Computed values

hydroxylated m-HfO2(-111) slab with 2.3 singly coordinated and 2.3 bridge-bonded OH groups per nm² of surface, surface Hf atom (bonded to 6 O, and to O of the adsorbate; 1.8 Å below the adsorbate-free surface's top heavy atom; one of 2 alike) beside reacted MeSO3H (split into CH3O3S (on Hf) and H (on O)), at a coverage of 0.76/nm²
functional: r2SCAN+rVV10
remark: other products may be lower
smallest bonded Hf–O distance: 2.06 Å
largest bonded Hf–O distance: 2.28 Å
Hf–O bond length to the adsorbate: 2.22 Å